{"formula": "tetragonal ordered Cs0.5K0.5NaTe", "sg": "P4mm, tetragonal", "case": "+2.4% (110) biaxial strain, out-of-plane dimension fixed", "xc": "PET-OMat-S (machine-learned potential)", "energy relative to the unstrained cell [meV/atom]": 4.484, "mean in-plane stress, positive in tension [GPa]": 0.713}
{"formula": "half-Heusler NiYSb", "case": "under biaxial strain of -1.2% in the (001) plane", "xc": "PET-MAD-S 1.6+D3(BJ) (machine-learned potential)", "energy relative to the unstrained cell [meV/atom]": 4.212, "mean in-plane stress, positive in tension [GPa]": -2.822}
{"formula": "Co5Al4Ge", "sg": "P4/mmm", "case": "+1% uniaxial strain along [001]", "xc": "MACE-MPA-0 (machine-learned potential)", "energy relative to the unstrained cell [meV/atom]": 0.716, "uniaxial stress, positive in tension [GPa]": 1.923}
{"formula": "Ti4Cr", "sg": "I4/m", "case": "-1.5% biaxial strain in the (001) plane", "xc": "CHGNet 0.3.0 (machine-learned potential)", "energy relative to the unstrained cell [meV/atom]": 1.360, "mean in-plane stress, positive in tension [GPa]": -0.715}
{"formula": "MgMoN2", "sg": "P63/mmc", "case": "+2% uniaxial strain along [0001], other dimensions held", "xc": "r2SCAN meta-GGA", "energy relative to the unstrained cell [meV/atom]": 6.486, "uniaxial stress, positive in tension [GPa]": 10.60}
{"formula": "orthorhombic ordered In0.2Al0.8Sb", "sg": "Imm2, orthorhombic", "case": "+3% (001) biaxial strain, out-of-plane dimension fixed", "xc": "r2SCAN meta-GGA", "energy relative to the unstrained cell [meV/atom]": 19.27, "mean in-plane stress, positive in tension [GPa]": 3.161}
{"formula": "orthorhombic BiLi4K2Sb", "sg": "Pmm2, orthorhombic", "case": "-0.75% strain applied along the [001] axis", "xc": "r2SCAN meta-GGA", "energy relative to the unstrained cell [meV/atom]": 0.061, "uniaxial stress, positive in tension [GPa]": -0.093}
{"formula": "rhombohedral Al4C3", "sg": "R-3m", "case": "+1.8% shear strain between [0001] and [11-20]", "xc": "rVV10", "energy relative to the unstrained cell [meV/atom]": 1.245, "shear stress [GPa]": 1.886}
{"formula": "CdAlSbSe", "sg": "R3m", "case": "-1.2% biaxial strain in the (0001) plane", "xc": "r2SCAN meta-GGA", "energy relative to the unstrained cell [meV/atom]": 2.926, "mean in-plane stress, positive in tension [GPa]": -1.287}
{"formula": "hexagonal ZnCuAs", "sg": "P63mc, hexagonal", "case": "+2.4% (11-20) biaxial strain, out-of-plane dimension fixed", "xc": "HSE12s", "energy relative to the unstrained cell [meV/atom]": 9.603, "mean in-plane stress, positive in tension [GPa]": 3.269}
{"formula": "CdBe4S2Se3", "sg": "Imm2", "case": "-3% uniaxial strain along [010]", "xc": "r2SCAN meta-GGA", "energy relative to the unstrained cell [meV/atom]": 6.660, "uniaxial stress, positive in tension [GPa]": -4.054}
{"formula": "trigonal GaIn2As2Sb", "sg": "P-3m1, trigonal", "case": "[0001]–[1-100] shear strain: +1.12%", "xc": "PET-MAD-S 1.6 (machine-learned potential)", "energy relative to the unstrained cell [meV/atom]": 0.312, "shear stress [GPa]": 0.404}
{"formula": "hexagonal ordered Mg0.5Zn0.5O", "sg": "P-6m2, hexagonal", "case": "+0.8% strain applied along the [1-100] axis", "xc": "DFT (PBEsol)", "energy relative to the unstrained cell [meV/atom]": 0.190, "uniaxial stress, positive in tension [GPa]": 0.758}
{"formula": "α-Li2O", "case": "+1% strain applied along the [001] axis", "xc": "PBEsol+D3(BJ)", "energy relative to the unstrained cell [meV/atom]": 0.492, "uniaxial stress, positive in tension [GPa]": 2.033}
{"formula": "rhombohedral Cu3Rh2", "sg": "R-3m, rhombohedral", "case": "under biaxial strain of +0.5% in the (0001) plane", "xc": "PET-MAD-S 1.6 (machine-learned potential)", "energy relative to the unstrained cell [meV/atom]": 0.605, "mean in-plane stress, positive in tension [GPa]": 1.516}
{"formula": "VBiO5", "sg": "C2/c", "case": "+0.75% biaxial strain in the (001) plane", "xc": "DFT (PBEsol)", "energy relative to the unstrained cell [meV/atom]": 0.425, "mean in-plane stress, positive in tension [GPa]": 0.578}
{"formula": "Pb2CdSnSe4", "sg": "R3m", "case": "+1.6% uniaxial strain along [0001], other dimensions held", "xc": "MACE-MPA-0 (machine-learned potential)", "energy relative to the unstrained cell [meV/atom]": 1.471, "uniaxial stress, positive in tension [GPa]": 1.060}
{"formula": "trigonal ordered Si0.4375Ge0.5625", "sg": "P3m1, trigonal", "case": "under uniaxial strain of +2.4% in the [0001] direction, other dimensions fixed", "xc": "r2SCAN+SOC", "energy relative to the unstrained cell [meV/atom]": 7.430, "uniaxial stress, positive in tension [GPa]": 4.507}
{"formula": "Na2PbCdCl6", "sg": "R3", "case": "+1.5% uniaxial strain along [1-100], other dimensions held", "xc": "SevenNet-l3i5 (machine-learned potential)", "energy relative to the unstrained cell [meV/atom]": 0.640, "uniaxial stress, positive in tension [GPa]": 0.485}
{"formula": "tetragonal Rb2GeF4Br2", "sg": "I4/mmm, tetragonal", "case": "under biaxial strain of +2.25% in the (100) plane", "xc": "r2SCAN+rVV10", "energy relative to the unstrained cell [meV/atom]": 2.885, "mean in-plane stress, positive in tension [GPa]": 0.812}
{"formula": "tetragonal Si5C3", "sg": "I-42m, tetragonal", "case": "under uniaxial strain of +3% in the [001] direction, other dimensions fixed", "xc": "SevenNet-l3i5 (machine-learned potential)", "energy relative to the unstrained cell [meV/atom]": 7.714, "uniaxial stress, positive in tension [GPa]": 6.450}
{"formula": "monoclinic ordered In0.25Al0.5Ga0.25As0.5Sb0.5", "sg": "Pm, monoclinic", "case": "under biaxial strain of -1.5% in the (010) plane", "xc": "DFT (PBEsol)", "energy relative to the unstrained cell [meV/atom]": 4.332, "mean in-plane stress, positive in tension [GPa]": -1.712}
{"formula": "trigonal SnSiC", "sg": "P-3m1, trigonal", "case": "under uniaxial strain of +3% in the [1-100] direction, other dimensions fixed", "xc": "HSE06 hybrid DFT", "energy relative to the unstrained cell [meV/atom]": 10.57, "uniaxial stress, positive in tension [GPa]": 6.167}
{"formula": "RbSnInBr4Cl2", "sg": "C2", "case": "-2.4% biaxial strain in the (001) plane", "xc": "DFT (PBEsol)", "energy relative to the unstrained cell [meV/atom]": 2.958, "mean in-plane stress, positive in tension [GPa]": -0.527}
{"formula": "Y2In2Se5S", "sg": "Cm", "case": "-4.5% uniaxial strain along [001], other dimensions held", "xc": "PET-OMat-S+D3(BJ) (machine-learned potential)", "energy relative to the unstrained cell [meV/atom]": 13.63, "uniaxial stress, positive in tension [GPa]": -3.536}
{"formula": "trigonal Al3NiRu2", "sg": "P-3m1, trigonal", "case": "+4.5% (0001) biaxial strain, out-of-plane dimension fixed", "xc": "SevenNet-0 (machine-learned potential)", "energy relative to the unstrained cell [meV/atom]": 63.25, "mean in-plane stress, positive in tension [GPa]": 15.48}
{"formula": "orthorhombic Rh2Re", "sg": "Cmcm, orthorhombic", "case": "+2% (010) biaxial strain, out-of-plane dimension fixed", "xc": "SevenNet-0 (machine-learned potential)", "energy relative to the unstrained cell [meV/atom]": 18.09, "mean in-plane stress, positive in tension [GPa]": 9.304}
{"formula": "Ba4Se3Te", "sg": "I4/mmm", "case": "-0.5% uniaxial strain along [110]", "xc": "r2SCAN meta-GGA", "energy relative to the unstrained cell [meV/atom]": 0.136, "uniaxial stress, positive in tension [GPa]": -0.226}
{"formula": "monoclinic BiInO4", "sg": "P2/c, monoclinic", "case": "under biaxial strain of -1.5% in the (001) plane", "xc": "PET-OMAD-S (machine-learned potential)", "energy relative to the unstrained cell [meV/atom]": 3.962, "mean in-plane stress, positive in tension [GPa]": -3.346}
{"formula": "monoclinic Al2GaN2P", "sg": "Cm, monoclinic", "case": "under biaxial strain of +1.2% in the (100) plane", "xc": "MS0", "energy relative to the unstrained cell [meV/atom]": 3.450, "mean in-plane stress, positive in tension [GPa]": 3.454}
{"formula": "wurtzite MgSe", "sg": "P63mc, hexagonal", "case": "under biaxial strain of +0.75% in the (11-20) plane", "xc": "PET-OMat-S (machine-learned potential)", "energy relative to the unstrained cell [meV/atom]": 0.643, "mean in-plane stress, positive in tension [GPa]": 0.502}
{"formula": "B3 AlAs", "case": "-3% strain applied along the [110] axis", "xc": "LAK", "energy relative to the unstrained cell [meV/atom]": 8.595, "uniaxial stress, positive in tension [GPa]": -3.940}